First-principles data

Task: estimate the r2SCAN molecular dynamics result for the recoil ejection of Ti from the surface of initially bare TiN(100), then modified (added O: 22.4 per nm²) (kick along the outward normal to the Ti atom, which has 5 Ti-O bonds to the surface and lies 2.15 Å below the highest atom, 0.71 nm² cell at 0 K, one trajectory after a recoil of 14.77 eV).
Answer: maximum attractive force on the departing Ti atom 5.36 eV/Å, titanium height increase Δh at peak force 0.36 Å, exit angle relative to the surface normal as the titanium breaks free 4 degrees, lateral KE of the ejected Ti as it comes clear 0.00 eV, total kinetic energy of the slab atoms at the moment the Ti comes clear 2.29 eV and maximum slab-atom displacement d_max as the Ti clears the surface 0.65 Å